With PBEsol + non-self-consistent spin-orbit coupling on rescaled r2SCAN geometries, we obtain for tetragonal Al3Zr (I4/mmm) (D023 structure) (remark: not checked against measurements) a bulk ballistic G/A along [010] (T = 300 K) of 0.441 ×10¹⁵ S/m².
Calculations on Cu2Al3 (P-3m1) with r2SCAN meta-GGA (remark: not checked against measurements) yield a bulk ballistic G/A along [1-100] (T = 300 K) of 0.558 ×10¹⁵ S/m².
With PBEsol + non-self-consistent spin-orbit coupling on rescaled r2SCAN geometries, we obtain for cubic Mo3Al (Pm-3n) (remark: not checked against measurements) a bulk ballistic G/A along [110] (T = 300 K) of 0.482 ×10¹⁵ S/m².
With PBEsol on rescaled r2SCAN geometries, we obtain for tetragonal W2N (I41/amd) (remark: not checked against measurements) a bulk ballistic G/A along [1-1-1] (T = 300 K) of 0.842 ×10¹⁵ S/m².